Simulation summary

RPBE ΔSCF on r2SCAN+rVV10 geometries run on bare Ir(111), surface Ir atom (bonded to 9 Ir, and to Se of the adsorbate; 0.1 Å above the adsorbate-free surface's top heavy atom; one of 2 alike) beside reacted H2Se (split into Se (on Ir) and 2 × H (on Ir)), coverage 0.98 per nm² (remark: its lab check passed, but had no case like this; other products may be lower) finished: iridium 4f7/2 electron binding energy below the Fermi level after calibration against a single experimental peak = 60.52 eV, EB(Ir 4f7/2) − EB(substrate Ir 4f7/2) = -0.28 eV